Simulation summary

| formula | system | theory | remark | electric quadrupole coupling constant C_Q of the O-17 nucleus [MHz] | asymmetry parameter of the nuclear quadrupole interaction |
|---|---|---|---|---|---|
| amorphous In-Ga-Zn-O (In:Ga:Zn = 3:1:1) | O atom (bonded to 2 In, 1 Ga and 1 Zn; 2.86 Å from the defect) at an O vacancy holding two H (charge 0; as two H on metals; the missing O was bonded to 1 In and 2 Ga; nearest metals Ga at 2.0 Å, Ga at 2.2 Å, In at 2.7 Å, In at 3.4 Å and In at 3.6 Å) | DFT-r2SCAN | such values missed their lab check; a learned potential made the glass | -2.20 | 0.75 |